Simulation summary

Within r2SCAN+D4, a neutral Ar interstitial (Arᵢ) in CuSrNaF₆ (space group P312) (27-site supercell) is found to have a total spin moment ms of the cell of 6 μ_B and a maximum spin magnetic moment on a single atom of 1.234 μ_B.
Within DFT (r2SCAN), a neutral Se-on-Ag antisite defect (Se(Ag)) in AgYSrSe₃ (space group C2/m) (36-site supercell) is found to have a total spin moment ms of the cell of 1 μ_B and a maximum spin magnetic moment on a single atom of 0.233 μ_B.
Within RS-DDH, a neutral Fr interstitial in Fr2HCl (space group R-3m) (28-atom cell) (remark: doubtful) is found to have a total spin moment ms of the cell of 1 μ_B.
Within DFT (PBEsol), Fe incorporated on the Si sublattice (Fe(Si)) in thortveitite-type Y₂Si₂O₇ (site fraction 1/6) is found to have a total spin moment ms of the cell of 4 μ_B and a maximum spin magnetic moment on a single atom of 2.834 μ_B.
As incorporated on the S sublattice (As(S)) in corundum-type In₂S₃ (site fraction 1/18) was studied in SCAN+rVV10, where its total spin moment ms of the cell equals 1 μ_B and its maximum spin magnetic moment on a single atom equals 0.304 μ_B.
F incorporated on the O sublattice (F(O)) (next to 1 B and 1 P) in stillwellite-type BaBPO₅ (site fraction 1/15) was studied in BLYP, where its total spin moment ms of the cell equals 1 μ_B and its maximum spin magnetic moment on a single atom equals 0.599 μ_B.
Sb incorporated on the Se sublattice (Sb(Se)) (4-fold site) in Ag₂SiSe₃ (space group P2₁/c) (site fraction 1/12) was studied in DFT (PBEsol), where its total spin moment ms of the cell equals 1 μ_B and its maximum spin magnetic moment on a single atom equals 0.228 μ_B.
Nb incorporated on the W sublattice (Nb(W)) in W₂ZnLa₂Ba₂O₁₂ (space group R3̄) (site fraction 1/4) was studied in BEEF-vdW, where its total spin moment ms of the cell equals 1.001 μ_B and its maximum spin magnetic moment on a single atom equals 0.142 μ_B.